At the RPBE level, interface diffusion of Ti along the Rh(111)‖3C-SiC(111) coincidence interface (Si-terminated 3C-SiC) (lattices matched 4:3 by surface cells, in-plane rotation 30°, SiC lattice strained to fit by 0.7% and 0.7%) (remark: the same calculation in r2SCAN missed its lab check; an idealized interface) shows a vacancy-mediated migration barrier of substitutional Ti on Rh sites along [-101], as an Ti–vacancy pair of 1.76 eV and a vacancy-mediated migration barrier of substitutional Ti on Rh sites along [1-21], as an Ti–vacancy pair of 1.76 eV.